formula & symmetry & functional & remark & orientationally averaged effective hole mass (harmonic average) [m_e] \\
\hline
LaAlPAs & R3m & DFT-PBEsol & doubtful & 0.995 \\
GaAl2B2N5 & Imm2 & DFT-PBEsol & doubtful & 0.687 \\
Sr2TeH2 & I4/mmm & MS2 & - & 0.643 \\
CsGaGeSeS3 & P1 & DFT (LDA) & doubtful & 1.438 \\